1. freestanding TiO2 thin film with (001) surfaces and 2 cation layers derived from the orthorhombic α-PbO2-type structure (Pbcn), clean slab, indexed to a 4.5 × 5.5 × 4.9 Å bulk cell: one-shot HSE06 on r2SCAN+rVV10 orbitals and geometries (remark: not checked against measurements; the film left that phase as it relaxed, and what it became depends on the search; these methods wrongly put other TiO2 phases below rutile) total energy referenced to the bulk rutile structure (space group P42/mnm) 597.8 meV per cation